Calculated properties

monolayer AlInSeTe2 in the α-In2Se3 structure (bottom to top: Te-Al-Se-In-Te) (relaxed from a polar start, fourfold metal below and sixfold above) was studied in r²SCAN+rVV10 (remark: not checked against measurements), where its thickness between the outermost atomic planes equals 6.69 angstrom, its zX,mid − (zM1 + zM2)/2 equals 0.321 angstrom, its out-of-plane dipole moment per unit area P_2D (positive upward) equals -10.14 pC/m and its ΔV (vacuum above minus vacuum below) equals -1.145 V.